Simulation summary

formula & case & method & remark & result \\
\hline
Ru(0001), with a quarter layer of O in hcp hollows (2×2) & C atom (bonded to 3 H and Si; C-Si 1.89 Å; one of 2 alike) of intact adsorbed SiMe3(NHSiMe3), coverage 0.99 per nm² & RPBE ΔSCF on r2SCAN+rVV10 geometries & not checked against measurements & core-level C 1s binding-energy shift (relative to C bonded to 3 H and Si in gaseous SiMe3(NHSiMe3), after adding the adsorbate-free surface's work function) -1.03 eV \\
the gas-phase dissociation Ir(PF3)3 → Ir(PF3)2 + PF3 & - & r2SCAN-D4//ωB97X-D3(BJ) & not checked against measurements & bond dissociation energy at 0 K 2.07 eV \\
a-In-Ga-Zn-O (In:Ga:Zn = 1:1:2) containing an O_i defect & E_F − E_CBM = 0, Δμ = 0 with respect to ½O2 & r2SCAN & a learned potential made the glass; not checked against measurements, and a related check on crystals missed & standard deviation over sites of the formation energy (charge 0) 0.19 eV; standard deviation over sites of the formation energy (charge -2) 0.41 eV \\
Si(001)-2×1 with all other surface sites capped by H & band of the antisymmetric deformation of GeH3 bonded to Si (one mode per cell) at the reacting site after the step Ge2H6(g) → GeH3* + GeH3* (at neighbouring atoms of two dimers in one row (bare Si and bare Ge)), lateral cell size 2.4 nm² & r2SCAN+rVV10 & not checked against measurements; this method's intensities are noisy on Si and Ge, and weak ones by twofold or more; the product may have lower forms & infrared intensity (per cell, field normal to the surface) 0.7 km/mol \\